First-principles data

formula  system  functional  remark  lower limit of log10 of the uptake rate on Mo(110) over that on SiO2 (250 °C)  upper limit of log10 of the uptake rate on Mo(110) over that on SiO2 (250 °C)
clean molybdenum (110) versus OH-terminated amorphous SiO2 (4.1 OH/nm²)  initial uptake of MoO2Cl2 after the inhibitor pivalic acid (100 Pa; a full layer wherever it stays), precursor at 10 Pa  transition-state theory on optB88-vdW//r²SCAN+rVV10 (no better than guessing on published processes)  r2SCAN+rVV10 missed its lab check on sticking probabilities; first steps on ideal surfaces, not a film's selectivity; one patch of a glass that a learned potential made; the limits are for a further step that takes 1 s or no time; the slab has a lower form; this approach missed its lab check on selectivity  -0.5  4.3